Q: What does DFT-r2SCAN give for the (110) MgIrRhAl surface [F-43m] (6.4 Å film)?
A: The γ_surf is 2.15 J/m^2.

Q: What does PBE0 give for Co substituting for Mn in RbMnI3 [P63/mmc] (1 in 6) (remark: doubtful)?
A: The calculated largest energy gap near the Fermi level is 3.618 eV.

Task: estimate the DFT-r2SCAN result for LaTa2Si2C [P4/mmm].
Answer: volume per atom 17.6 A^3/atom

Task: estimate the DFT-HSE06 result for the (001) surface of Ru5AuGa6 [Immm] (19.1 Å film) (remark: doubtful: it includes the strain energy of another functional's geometry).
Answer: γ_surf 2.04 J/m^2

Task: estimate the DFT-PBEsol result for the Ni_Zn defect (site 1 of 3) in ordered Mg0.375Cd0.125Zn0.5O [C2] (1 in 8) (remark: doubtful).
Answer: calculated largest energy gap near the Fermi level 0.493 eV

Q: What does SevenNet-0 (machine-learned potential) give for Lu2Au2Sn [P42/mnm]?
A: The volume per atom is 22.7 A^3/atom.

Q: What does DFT-r2SCAN give for the Rb_i^0 defect in Rb3CoH6 [Fm-3m] (40-atom cell, from the pure elements) (remark: doubtful: it includes the strain energy of another functional's geometry)?
A: The defect formation enthalpy ΔH_f is 4.95 eV.

Q: What does DFT (LDA) give for the (100) surface of USbS [P4/nmm] (6.0 Å film) (remark: doubtful: it includes the strain energy of another functional's geometry)?
A: The γ_surf is 1.03 J/m^2.

Experiment gives FeGe (B20, P213) a saturation moment per atom of 0.5 μB (bulk, field-saturated helimagnet).
Task: estimate the DFT-HSE06 result for hexagonal FeGe [P6/mmm].
Answer: magnetic moment 1.20 μB per atom

Task: estimate the r2SCAN+D3(BJ) result for Ca2MgS3 [Immm] (remark: doubtful).
Answer: CBM effective mass 0.43 m0

Task: estimate the DFT-r2SCAN result for the (100) ordered In0.5Al0.5S surface [C2] (15.0 Å film) (remark: doubtful: this method may have relaxed the cell to another structure than the given one).
Answer: valence band maximum below the vacuum level 4.49 eV

Task: estimate the DFT-HSE06 result for the (111) surface of Na2PdH6 [Fm-3m] (8.3 Å film).
Answer: valence band maximum below the vacuum level 6.36 eV

Task: estimate the DFT-HSE06 result for the V_Ta^0 defect in TaRuSi [Pnma] (24-atom cell).
Answer: near-Fermi-level density of states (DOS, window half-width ≈ 0.4 eV) 0.428 states/eV per atom

Q: What does r2SCAN+rVV10 give for SnZn3S4 [P-43m]?
A: The CBM effective mass is 0.39 m0.

Task: estimate the evGW@r2SCAN result for Zn substituting for Mo in MoO3-II [P21/m] (25% Zn).
Answer: calculated energy gap between occupied and unoccupied states 1.566 eV

Task: estimate the DFT-HSE06 result for Fr9Bi2Sb [Immm].
Answer: calculated bandgap 0.18 eV